Simulation summary

When a free-standing 2D crystal of ordered InSe0.5S0.5 (P3m1) (2 layers) is calculated with PBE+D3(BJ), the ionization potential is 5.79 eV. We ran PBEsol on NbVB4 (Immm) and found that its density is 6.116 g/cm³, its mean distance to the nearest neighbour is 1.953 Å, its lattice constant a is 3.044 Å, its lattice constant b is 5.271 Å, its lattice constant c is 6.331 Å and its mean distance from Nb to its 12 nearest neighbours is 2.369 Å. When a neutral V_S center in beta-disodium disulfide (32-atom cell, Na-rich) is calculated with r²SCAN, the formation energy is -1.15 eV. We ran PBE on SnGe2S5O (P1) (remark: doubtful) and found that its hole mass (harmonic mean over directions) is 1.365 m_e. We ran PBE on the (11-20) surface of SnCdSeTe (R3m) (4.3 Å film) and found that its electron affinity is 3.37 eV. When Al3GaSbAs3 (R3m) is calculated with PET-OMAD-S (machine-learned potential), the bulk modulus is 61 GPa. When an InGaSbBi(11-20) slab (R3m) (9.1 Å film) is calculated with PBEsol, the ionization potential is 4.35 eV. When Ta5NbC6 (P2/m) is calculated with RPBE, the density of states within about 0.4 eV of the Fermi level is 0.325 states/eV per atom. We ran PBE on a neutral V_Ga center in In2GaAlN4 (P3m1) (32-atom cell) and found that its net spin moment of the cell is 2.966 μB and its largest spin moment on one atom is 0.463 μB. We ran HSE06@PBE on a neutral Ge vacancy in Ge3Si3N8 (P-6) (42-atom cell) and found that its calculated widest gap near the Fermi level is 2.440 eV, its calculated gap between filled and empty levels is 0.965 eV, its net spin moment of the cell is 3.998 μB and its largest spin moment on one atom is 0.344 μB. When SnSiO4 (P-421m) is calculated with HSE06@PBE, the calculated widest gap near the Fermi level is 3.930 eV and the calculated gap between filled and empty levels is 3.930 eV. We ran r²SCAN on HfZr2N3 (I4/mmm) and found that its density of states within about 0.2 eV of the Fermi level is 0.306 states/eV per atom.